Simulation summary

According to DFT-r2SCAN, tetragonal BeCoNpP2 (I-4m2, #119) has a net magnetization of 0.74 Bohr magnetons per atom.